With r2SCAN+rVV10, we obtain for the band of the bend of NH bonded to two Si (2 modes per cell) at the reacting site before the step Mo(CO)6 → Mo(CO)5* + CO on β-Si3N4(0001) with surface densities of 6.0 nm⁻² for NH2 and 6.0 nm⁻² for NH (1.5 nm² cell) (remark: not checked against measurements) a surface-normal component of the infrared intensity per cell of 25 km/mol. With rev-vdW-DF2, we obtain for the band of the Si-O stretch of OH bonded to Si (the higher in wavenumber of 2 such; 3 modes per cell) at the reacting site before the step O-H* + HfCl4 → O-HfCl3* + HCl on α-quartz SiO2(10-10) covered with vicinal silanols at a density of 7.6 nm⁻² (1.3 nm² cell) (remark: not checked against measurements) a surface-normal component of the infrared intensity per cell of 290 km/mol. With rev-vdW-DF2, we obtain for the band of the O-C stretch of CH3 bonded to O (mixed with the symmetric Hf-O stretch of O bonded to C and Hf; the higher in wavenumber of 2 such; one mode per cell) at the reacting site after the step Si-H* + Hf(OMe)4 → Si-Hf(OMe)3* + MeOH on H-terminated Si(100)-(2×1) (one H per dimer atom) (1.2 nm² cell) (remark: not checked against measurements; the product may have lower forms) a surface-normal component of the infrared intensity per cell of 95 km/mol. Calculations on the band of the antisymmetric W-F stretch of F bonded to W (one mode per cell) at the reacting site after the step WF5* → WF4* + F* (earlier: WF6 dissociates at its bond to F) on bare Ru(0001) surface (1.0 nm² cell) with r2SCAN+rVV10 (remark: not checked against measurements; the product may have lower forms) yield a surface-normal component of the infrared intensity per cell of 0.7 km/mol. With rev-vdW-DF2, we obtain for the band of the C-H stretch of CH3 bonded to Al and Mo (the higher in wavenumber of 2 such; one mode per cell) at the reacting site after the step AlHMe2 → AlMe2* + H* on bare Mo(110) surface (1.1 nm² cell) (remark: not checked against measurements; the product may have lower forms) a surface-normal component of the infrared intensity per cell of 2.0 km/mol. Calculations on the band of the O-H stretch of hydrogen-bonded OH bonded to two Hf (one mode per cell) at the reacting site before the step OH* + MeSO3H → O3SMe* + H2O on hydroxylated monoclinic HfO2(-111), with 2.3 terminal OH and 2.3 bridging OH per nm² (1.3 nm² cell) with r2SCAN+rVV10 (remark: not checked against measurements) yield a surface-normal component of the infrared intensity per cell of 38 km/mol. Calculations on the band of the antisymmetric deformation of SiH3 bonded to O (mixed with the umbrella of SiH3 bonded to O; Si-O stretch of O bonded to Ga and Si; the higher in wavenumber of 2 such; one mode per cell) at the reacting site before the step O-SiH3* + H2O → O-SiH2(OH)* + H2 (earlier: SiH3(NiPr2) binds at O-H and loses NiPr2 as HNiPr2) on a-InGaZnO4 terminated by OH at an areal density of 6.9 nm⁻² (1.2 nm² cell) with r2SCAN+rVV10 (remark: not checked against measurements; one small patch, and a learned potential made the glass) yield a surface-normal component of the infrared intensity per cell of 3.8 km/mol. With r2SCAN+rVV10, we obtain for the band of the Mo-Cl stretch of Cl bonded to Mo (one mode per cell) at the reacting site after the step MoO2Cl2 → MoO2Cl* + Cl* on bare InP(110) surface with no adsorbates (1.5 nm² cell) (remark: not checked against measurements; the product may have lower forms) a surface-normal component of the infrared intensity per cell of 47 km/mol. Calculations on the band of the rock of CH3 bonded to Si (the highest in wavenumber of 3 such; 3 modes per cell) at the reacting site after the step SiMe3(NMe2) → SiMe3* + NMe2* on O/W(110) (2×1), 0.5 ML in threefold hollow sites (1.1 nm² cell) with rev-vdW-DF2 (remark: not checked against measurements; the product may have lower forms) yield a surface-normal component of the infrared intensity per cell of 47 km/mol. With DFT (PBEsol), we obtain for the band of the bend of OH bonded to two Al and Ru (the 2nd highest in wavenumber of 3 such; one mode per cell) at the reacting site after the step O-H* + RuCp2 → O-Ru(C5H5)* + CpH on surface-hydroxylated α-Al2O3(0001) with bridge-bonded OH at an areal density of 15.3 nm⁻² (1.4 nm² cell) (remark: not checked against measurements; the product may have lower forms; rough, from few k-points) a sum of the two in-plane components of the infrared intensity per cell of 93 km/mol.